Calculated properties

crystal & symmetry & functional & remark & E$_{f}$ [eV atom⁻¹] & experimental value \\
\hline
half-Heusler TiIrAs & - & MACE-MPA-0 (machine-learned potential) & - & -0.73 & - \\
Ge2Si7C & Imm2 & r2SCAN+rVV10 & - & 0.20 & - \\
Ni$_{3}$Cu & R$\bar{3}$m & BEEF-vdW & doubtful: it includes the strain energy of another functional's geometry & 0.04 & - \\
BaBrI & P$\bar{6}$2m & r2SCAN & - & -2.49 & - \\
TiNbCN & C2/m & MACE-MPA-0 (machine-learned potential) & - & -1.08 & - \\
ordered Ga$_{0.25}$Al$_{0.75}$As$_{0.5}$P$_{0.5}$ & Pm & r2SCAN & - & -0.63 & - \\
ordered In$_{0.5}$Ga$_{0.5}$P$_{0.5}$As$_{0.5}$ & Pmm2 & optPBE-vdW & doubtful: it includes the strain energy of another functional's geometry & -0.26 & - \\
orthorhombic-I ZrO2 & Pbca & r2SCAN+rVV10 & doubtful: it includes the strain energy of another functional's geometry & -3.81 & ZrO2 (phase not stated): formation enthalpy = -260 kcal/mol \\
Hf$_{3}$VAl$_{2}$C$_{2}$ & P3m1 & HSE06 & doubtful: it includes the strain energy of another functional's geometry & -0.68 & - \\
IrCo2Al & P4/mmm & HSE06 & doubtful: it includes the strain energy of another functional's geometry & 0.17 & - \\
YLu$_{2}$Sc$_{3}$Pd$_{6}$ & Immm & r2SCAN+D3(BJ)-ATM & - & -0.92 & - \\
Fe2Se2S & C2 & SevenNet-0 (machine-learned potential) & doubtful: it relaxed to a cell whose proportions differ from the given one's by over 8% & -0.31 & - \\
InSbSe & Pm & PET-OMAD-S+D3(BJ) (machine-learned potential) & - & -0.20 & - \\
Hf4IrAuSi4 & P4/m & PBEsol & - & -0.87 & - \\
Sr$_{6}$Te$_{2}$SeI$_{6}$ & C2/m & MACE-MPA-0+D3(BJ) (machine-learned potential) & - & -1.97 & - \\
Hf$_{4}$NbS$_{10}$ & C2/m & r2SCAN+D3(BJ) & - & -1.74 & - \\
PtPd$_{4}$ & I4/m & HSE06 & doubtful: it includes the strain energy of another functional's geometry & -0.01 & - \\
Al2Te2S3 & C2/m & r2SCAN+D3(BJ) & - & -0.65 & - \\
Rh5Cu & P4/mmm & PET-OMAD-S (machine-learned potential) & - & 0.03 & - \\
Ti$_{2}$FeCoSb$_{2}$ & I$\bar{4}$2d & r2SCAN & doubtful: it includes the strain energy of another functional's geometry & -0.49 & - \\
MgNi$_{3}$ & P$\bar{4}$m2 & SCAN+rVV10 & doubtful: it includes the strain energy of another functional's geometry & -0.08 & - \\
Y$_{3}$AuZn$_{2}$ & P$\bar{3}$m1 & r2SCAN+SOC & doubtful: it includes the strain energy of another functional's geometry & -0.60 & - \\
TiTaAl & P6$_{3}$/mmc & HSE06 & doubtful: it includes the strain energy of another functional's geometry & -0.38 & - \\
Mg2ZnO3 & P4/nmm & HSE06 & - & -2.38 & - \\